Calculated properties

Al$_{3}$As$_{5}$Ga$_{3}$P (P1, no. 1), neutral As vacancy (site 1 of 5), 24 atoms per supercell, pure elements as reference by DFT-PBEsol -> formation energy E$_{f}$ 3.1 eV
Ca$_{2}$MnO$_{8}$V$_{2}$ (C2/m, no. 12) by DFT-PBEsol -> mean atomic volume 12 Å^3/atom